Calculated properties

compound, symmetry, functional, result
CuLiS, No. 63, vdW-DF-cx, mass density 3.76 g cm⁻³; decomposition energy ΔEd (compound minus competing phases) 105 meV atom⁻¹
PdV4Nb3, No. 229, r2SCAN+rVV10, mass density 8.05 g cm⁻³; decomposition energy ΔEd (compound minus competing phases) 76 meV atom⁻¹; cohesive energy (E_coh) 5.62 eV/atom; density of states at the Fermi level 0.67 per eV per atom